Compound  Space group  Theory  ion-clamped dielectric constant  Refraction index  Optical anisotropy Δn  sub-bandgap reflectance  Electronic polarizability αe [Å³ per formula unit]
AgTaO3  R3c  HSE06 hybrid DFT  5.32  2.31  0.007  0.156  8.54